Crystal; Symmetry; Case; Functional; Remark; Result
Pb4S3Se; Cmmm; As substituting for S (site 3 of 3), 1 in 12; r2SCAN+SOC; -; calculated energy gap between occupied and unoccupied states 0.000 eV
GeI2; P-3m1, No. 164; atomically thin sheet, 2-layer; WC; -; calculated bandgap energy 1.99 eV
chalcopyrite As2MgSi; I-42d, No. 122; Sn_As, 12.5% Sn-doped; LAK; -; "total magnetic moment per cell 1 μB; maximum atom-resolved spin moment 0.427 μB"
ScClI2; C2/m; -; r2SCAN+D3(BJ); -; hole effective mass m_h* harmonically averaged over directions 0.835 m_e
Co2CuNb; Fm-3m, No. 225; (1 1 0) slab, 8.2 Å slab; r2SCAN; -; surface formation energy 2.54 J/m^2
MgGa2Se2Te2; C2; -; LDA; -; "calculated largest E_g near the Fermi energy 1.369 eV; calculated energy gap between occupied and unoccupied states 1.369 eV"
LaLuCr2CSi2; Cmcm; -; HSE06; -; cell volume per atom 16.8 A^3/atom
Al11LaPd; C2/m, No. 12; -; r2SCAN; -; density of states within about 0.4 eV of the Fermi energy 0.411 states/eV per atom
NPdTi2; R-3m, No. 166; -; r2SCAN; -; enthalpy of formation -1.26 eV per atom
NbPtSi; Pnma, No. 62; Fe_Pt, 1 of 8 replaced; HSE12s; -; density of states within about 0.4 eV of the Fermi energy 0.376 states/eV per atom
AlHf2Zr; P4/mmm, No. 123; neutral Hf_Zr, 32-atom supercell; optPBE-vdW; -; density of states within about 0.4 eV of the Fermi energy 0.817 states/eV per atom
Cs2AuBi; Cmcm; neutral Bi vacancy, 32-atom cell; rMS-RPBEl; doubtful; total magnetic moment per cell 0.999 μB
AgCl3Na2; I4/mmm, No. 139; -; r2SCAN; -; cell volume per atom 21.6 A^3/atom
HfO4Sn; Cmmm, No. 65; neutral O_i, 48-atom supercell; r2SCAN; -; maximum host-atom displacement Δr_max 0.723 angstrom
Ta3B4; Immm; -; MS-B86bl; -; density of states within about 0.4 eV of the Fermi energy 0.269 states/eV per atom
Pd3Ag2Sn; P2/m; In substituting for Pd (next to 6 Ag, 4 Pd and 2 Sn), 1 in 12; vdW-DF2; doubtful: it includes the strain energy of another functional's geometry; substitution energy 0.74 eV